| compound | symmetry | functional | perceptual lightness L* | CIELAB red-green coordinate a* | b* (CIELAB color) | CIELAB chroma |
|---|---|---|---|---|---|---|
| Ni5Ca2Si4 | Fmmm | DFT-r2SCAN | 73 | 3 | 2 | 4 |
| Pd7SrSb2P2 | C2/m | DFT-r2SCAN | 76 | 2 | 8 | 8 |
| Sn4Pd | Ccce | DFT-r2SCAN | 88 | 0.00 | 0.00 | 0.00 |
| Ag4BaSb2 | P42/mnm | DFT-r2SCAN | 76 | 1 | 2 | 3 |
| Ga3Pt2MgCa2 | Cm | DFT-r2SCAN | 76 | 5 | 1 | 5 |
| ZnY2Sb | Amm2 | r2SCAN+rVV10 | 67 | 4 | -2 | 5 |
| ordered PdGe0.75Si0.25 | Pm | DFT-r2SCAN | 78 | -1 | 0.00 | 1 |
| NiBaSi | P4/nmm | r2SCAN+rVV10 | 71 | -1 | 8 | 8 |